{"formula": "HfPbO2S", "sg": "Pmm2", "case": "at 8 GPa", "xc": "DFT (PBE)", "calculated band-gap energy [eV]": 1.3}
{"formula": "NbTi4Zr2N7", "sg": "R-3m", "case": "+0.5% biaxial strain in the (0001) plane", "xc": "DFT (PBE)", "density of states N(E) averaged over approximately EF ± 0.4 eV [states/eV per atom]": 0.412, "E(ε) − E(0) [meV/atom]": 0.700, "mean in-plane stress (negative in compression) [GPa]": 2.272}